DFT results

Q: What does r2SCAN give for the (11-20) surface plane of F6IrK in R-3m, no. 166 (thickness t = 15.2 Å)?
A: The conduction band minimum below the vacuum level is 7.24 eV.